{"compound": "isolated slab with 6 metal-atom layers built from bulk ferroelectric Pca21 ZrO2 in the (010) orientation", "system": "polar along c, each face carrying 2 NH in place of 2 O per 27 Å²", "method": "r2SCAN+rVV10", "remark": "the same calculation in HSE06 missed its lab check; sensitive to the arrangement of H; the k-mesh can miss a band edge", "ionization energy (IE) from the bulk VBM to the mean vacuum level of the two faces [eV]": 6.19}
{"compound": "aqueous cleavage of the P-O bond of PO(OH)2-OSi(OH)3 (a cluster model of phosphosilicate glass) by F⁻", "system": "1 M etchant, 3 more waters treated explicitly, associative channel", "method": "LC-ωPBE-D3(BJ)/SMD//B3LYP-D4", "remark": "this method missed its lab check", "Δ‡G at 25 °C (greatest increase from the reactants or any preceding local minimum) [kJ mol⁻¹]": 116.4, "base-10 logarithm of the per-bond Eyring rate in s⁻¹ at 25 °C and an etchant concentration of 1 mol L⁻¹": -7.6}
{"compound": "gas-phase reaction Mg(NMe2)2 → Mg(NMe2) + NMe2", "method": "ωB97M(2)//PBE0-D3(BJ)", "remark": "not checked against measurements", "reaction enthalpy for bond cleavage at 298 K [kJ mol⁻¹]": 272.5}
{"compound": "amorphous Si3N4", "system": "reaction Si-N + HF → Si-F + H-N of one molecule with one Si-N bond, at one 1.63 Å bond picked for a low transition state, with the attacked Si bonded to 4 N, and the leaving N to 2 Si at an angle of 113° to the bond", "method": "rev-vdW-DF2 on r2SCAN+rVV10 geometries", "remark": "the same calculation in r2SCAN+rVV10 missed its lab check on reaction energies; a learned potential made the glass; the molecule splits at another bond first; the attacked bond doesn't fully break", "energy of reaction from the separated gas molecule and glass, negative when energetically favored [eV]": -0.91}
{"compound": "gas-phase dissociation Mn(allyl)⁻ → Mn + allyl⁻", "method": "ωB97M-V//ωB97X-D3(BJ)", "remark": "not checked against measurements", "energy of dissociation at 0 K [eV]": 1.22}
{"compound": "WSi2", "space_group": "No. 139", "method": "PBEsol + non-self-consistent spin-orbit coupling on rescaled r2SCAN geometries", "remark": "not checked against measurements", "area-normalized bulk ballistic conductance G_bal/A along [1-1-1] at room temperature [×10¹⁵ S/m²]": 0.164}
{"compound": "diamond cubic Si", "space_group": "Fd-3m", "system": "Sn on Si's site next to interstitial N, charge 0, Cs symmetry, local vibrational mode: the 3rd highest of 3, mostly of atoms other than the defect's N", "method": "HSE06 at r2SCAN's lattice", "vibrational wavenumber in the harmonic approximation using a cell with 64 sites and a single k point [1/cm]": 551}
{"compound": "amorphous HfO2 with 6.7 OH/nm²", "system": "reaction O-H* + Hf(MeCp)2Me(OMe) → O-Hf(MeCp)2(OMe)* + CH4 (Hf(MeCp)2Me(OMe) = methoxo(methyl)bis(methylcyclopentadienyl)hafnium) at a full inhibitor layer of aniline (bound by aniline + OH* → C6H6N* + H2O; 4.2 per nm²), less one molecule per cell,, surface cell area 1.19 nm², p = 10 Pa", "method": "transition-state theory on HSE06-D3(BJ)//r2SCAN+rVV10", "remark": "not checked against measurements; a surface atom is drawn up, over an unknown barrier; an unconfirmed saddle; one patch of a glass that a learned potential made; with estimated vibrations", "log10 of the net turnover frequency in s⁻¹ at 150 °C, neglecting competing reactions": -23.4, "log10 of the net turnover frequency in s⁻¹ at 250 °C, neglecting competing reactions": -19.8, "log10 of the net turnover frequency in s⁻¹ at 350 °C, neglecting competing reactions": -17.4}
{"compound": "a-InGaZnO4 (cooling rate 3 K/ps)", "system": "O atom (bonded to 1 Ga and 2 Zn; to 1 In, 1 Ga and 2 Zn without the defect; 2.63 Å from the defect) at an O vacancy (charge 0; the missing O was bonded to 1 Ga and 2 Zn; nearest metals Zn at 1.5 Å, Ga at 1.7 Å, Zn at 1.9 Å, Zn at 3.2 Å and Zn at 3.5 Å)", "method": "LAK on r2SCAN geometries", "remark": "such values missed their lab check; a learned potential made the glass", "¹⁷O NMR quadrupolar coupling parameter C_Q [MHz]": 3.37}
{"compound": "an N dangling bond (backed by two Si) with added H near the interface of SiO2 on Si3N4", "system": "2.9 Å into the amorphous Si3N4 from interface 2", "method": "r2SCAN", "remark": "one site in one model; shallow levels aren't counted; a lower structure may be missing", "q for E_VBM ≤ E_F ≤ E_CBM in a-Si3N4 [e]": 0.00}
{"compound": "gas-phase dissociative electron attachment e⁻ + Si(iBu)F2 → Si(iBu)F + F⁻", "method": "B2GP-PLYP-D3(BJ)//ωB97X-D3(BJ)", "remark": "not checked against measurements", "0 K thermochemical threshold energy [eV]": 1.85}
{"compound": "amorphous InGaZnO_x (In/Ga/Zn molar ratio 2/1/2)", "system": "O atom (bonded to 2 In, 1 Ga and 1 Zn at 2.03 to 2.18 Å), quenched structure 1, no defects", "method": "r2SCAN with semicore states", "remark": "such values missed their lab check; a learned potential made the glass", "¹⁷O NMR quadrupolar coupling parameter C_Q [MHz]": -2.92}
{"compound": "amorphous InGaZnO_x (In/Ga/Zn molar ratio 2/1/1)", "system": "metal atom (of those within 4 Å) whose 1s level changes most at an O vacancy (charge +2)", "method": "HSE06 ΔSCF on r2SCAN geometries", "remark": "not checked against measurements; a learned potential made the glass; without the cell's charged background, about 0.2 eV higher per unit of positive charge; some sites include a lasting rearrangement of the glass", "Ga 2p core-level shift (CLS) averaged over 4 Ga sites and referenced to the mean Ga binding energy in the defect-free film [eV]": 0.45, "lowest shift in Ga 2p core-electron binding energy (ΔCEBE) among 4 gallium sites, measured from the gallium mean in the defect-free film [eV]": -0.15, "Ga 2p core-level shift (CLS) from the mean Ga 2p BE of the defect-free film, maximum across the 4 sites that are Ga [eV]": 0.98, "In 3d core-level shift (CLS) averaged over 13 In sites and referenced to the mean In binding energy in the defect-free film [eV]": 0.49, "lowest shift in In 3d core-electron binding energy (ΔCEBE) among 13 indium sites, measured from the indium mean in the defect-free film [eV]": -0.80, "In 3d core-level shift (CLS) from the mean In 3d BE of the defect-free film, maximum across the 13 sites that are In [eV]": 0.92}
{"compound": "W", "space_group": "No. 229", "system": "N_i at the 71° mixed 1/2⟨111⟩ dislocation, 1/2⟨111⟩(110) slip system, dislocation line along ⟨111⟩, one defect every 8.2 Å along the dislocation", "method": "PBEsol", "d_NN(N) at the dislocation core [Å]": 2.04, "q_Löwdin(N) at the dislocation core [e]": -0.64, "lowest-energy site to core center distance [Å]": 2.5, "excess Voronoi volume of its most stable site in the clean dislocation core [%]": 10.2}
{"compound": "SnAg3", "space_group": "No. 59", "system": "shear displacement by [100] across the (010) plane, interplanar spacing at the slip plane 2.40 Å, lattice parameters b < c < a", "method": "RPBE on r2SCAN geometries", "remark": "not checked against measurements", "unstable stacking-fault energy, also relaxed sideways [mJ/m²]": 197}
{"compound": "aqueous cleavage of the Si-N bond of SiCl(OH)2-NHSiH3 (a cluster model of nitride with leftover Cl) by water (helped by H3PO4)", "system": "1 M etchant, 3 more waters treated explicitly, associative channel", "method": "ωB97M-V/C-PCM//B3LYP-D4", "remark": "this method missed its lab check; the change with temperature is unreliable; ωB97M-V's Si-N barriers are far below those from measured etch rates", "base-10 logarithm of the per-bond Eyring rate in s⁻¹ at 80 °C and an etchant concentration of 1 mol L⁻¹": 3.9, "base-10 logarithm of the per-bond Eyring rate in s⁻¹ at 160 °C and an etchant concentration of 1 mol L⁻¹": 3.5}